Calculated properties

At the HSE06 level, the N_i–Ta_Hf pair in m-hafnium dioxide (charge +1, spin 1/2, about C1 symmetry, nucleus: N with 1 O at 1.34 Å, 1 Ta at 2.10 Å and 2 Hf at 2.20 to 2.44 Å, part of the defect and with the most spin) (remark: this charge is never the stable one) shows a principal component of A(¹⁴N) with the smallest absolute value of -10.4 MHz, a ¹⁴N principal hyperfine coupling constant (middle by magnitude) of -13.2 MHz, a largest-magnitude principal value of the ¹⁴N hyperfine tensor of 75.8 MHz and a core contribution to A_iso(¹⁴N) of -29.2 MHz.
At the PBE0-D3(BJ)/SMD//B3LYP-D4 level, Al–P bond oxidation in Al(OH)2(H2O)-PH2 (AlP cluster model) by aqueous Br2 (with 3 extra water molecules treated explicitly, 1 mol L⁻¹ etchant, oxidation via a multistep mechanism) (remark: this method missed its lab check; the change with temperature is unreliable; rough, as its top isn't a saddle; the metal has fewer neighbors than in many solids, so may react far more easily than its film; the metal may hold too few waters; ωB97M-V's barriers on metals are below measured ones) shows a base-10 logarithm of the per-bond Eyring rate in s⁻¹ at 80 °C and an etchant concentration of 1 mol L⁻¹ of 11.6.
According to HSE06 on r²SCAN geometries, an In atom (neighbours O at 2.09, 2.12, 2.18 and 2.24 Å; H at 2.09 Å; nearest metal Zn at 3.11 Å; 2.09 Å from the defect) at an O vacancy with one H 2.0 Å away (charge 0; as H on metal; the missing O was bonded to 2 In and 2 Zn; the metals nearest to the vacant site are In at 2.1 Å, In at 2.2 Å, Zn at 2.2 Å, Zn at 2.4 Å and Zn at 3.4 Å) in amorphous oxide with a metal composition of In:Ga:Zn = 2:1:1 (remark: not checked against measurements; a learned potential made the glass; it may ionize in a larger cell; this method's Ga and In couplings were 30 to 70% too small in two measured radicals; the isotropic part lacks core polarization; this form is never the stable one in HSE06) has an isotropic hyperfine parameter a for In-115 of 623 MHz, a principal ¹¹⁵In hyperfine coupling constant of least magnitude of 590 MHz, a principal value of A(¹¹⁵In) with the second-largest magnitude of 594 MHz and a largest-magnitude principal value of the ¹¹⁵In hyperfine tensor of 686 MHz.
According to RPBE//r²SCAN+rVV10, the reaction ZnEt2 → ZnEt* + Et* (dissociative adsorption) on bare amorphous InGaZnO4 (1.16 nm² cell) (remark: not checked against measurements; one patch of a glass that a learned potential made) has an energy of adsorption of the unreacted species (exothermic taken as negative) of -0.12 eV, a reaction energy ΔE (separated reactants → product) of -0.42 eV and a ΔE from the isolated reactants to the product at the lowest-energy site found of -0.94 eV.
At the r²SCAN level, Sr on Ga's site in wurtzite GaN in P63mc (charge -1) (remark: such values missed their lab check, which had only other elements) shows an initial-state Ga 2p core-level binding-energy shift relative to the perfect crystal, averaged over 3 atoms 3.2 Å from the defect center of -0.48 eV and an initial-state Ga 2p core-level binding-energy shift relative to the perfect crystal, averaged over 7 atoms 3.3 Å from the defect center of -0.46 eV.
According to G0W0@ωB97X-D3(BJ)//ωB97X-D3(BJ), gaseous SiHClBr2 (name: dibromochlorosilane) (remark: not checked against measurements) has a BE of occupied level 8 (levels counted from the highest, degeneracies grouped) of 24.7 eV and a BE of occupied level 9 (levels counted from the highest, degeneracies grouped) of 26.2 eV.
At the ωB97X-D3(BJ) level, the transition state for gas-phase oxidative addition of HI to RuCl4 to give RuHCl4I (triplet pathway) (remark: spin-contaminated) shows a bond-breaking I···H distance of 2.51 Å, an I-H Mayer bond order (breaking bond) of 0.06, a forming Ru–I bond length of 3.23 Å, a Mayer bond order of the developing ruthenium–iodine bond of 0.30, a forming Ru–H bond length of 1.56 Å and a Mayer bond order of the developing ruthenium–hydrogen bond of 0.81.
According to r²SCAN, an O atom (bonded to 1 In and 2 Zn; to 1 Ga and 2 Zn without the defect; 2.16 Å from the defect) at an O vacancy holding one H (charge -1; as H on metal; the missing O was bonded to 1 Ga and 3 Zn; nearest metals Ga at 1.8 Å, Zn at 2.0 Å, Zn at 2.0 Å, Zn at 2.6 Å and In at 3.3 Å) in amorphous oxide with a metal composition of In:Ga:Zn = 1:3:6 (remark: such values missed their lab check; a learned potential made the glass; it may ionize in a larger cell; metals trap two of the electrons, and in HSE06 such forms are almost never as stable as charge +1) has an oxygen-17 quadrupolar coupling C_Q of 3.79 MHz and a quadrupolar asymmetry parameter η_Q of 0.66.
According to PBE0-D3(BJ)//ωB97X-D3(BJ), the gas-phase dissociative electron attachment e⁻ + BMe3(SMe2) → BMe2(SMe2)⁻ (as loosely held pieces) + CH3 (remark: not checked against measurements) has a 0 K thermochemical threshold energy of 2.72 eV.
According to r²SCAN+rVV10, a two-monolayer pseudomorphic W film on Ru(0001) (remark: the added element's arrangement is assumed) has a mean d-band energy of surface-layer W relative to the Fermi energy of 0.14 eV.
According to rev-vdW-DF2, the band of the C-N stretch of NH bonded to C and two Co (one mode per cell) at the reacting site after the step aniline → NHPh* + H* (aniline dissociates at a bond to H) on adsorbate-free Co(0001) (simulation cell of 0.8 nm²) (remark: the product may have lower forms) has a ⟨d⟩ of the stretching bonds of 1.398 Å.
At the PBEsol on HSE06 geometries level, the Hf_Si–C_Si pair in β-silicon nitride in #176 (charge +1, spin 1/2, about C1 symmetry, nucleus: Si with 4 N at 1.73 to 1.74 Å, 1.73 Å from the atom with the most spin) shows a net spin within the atom's Voronoi cell of 0.010 electrons.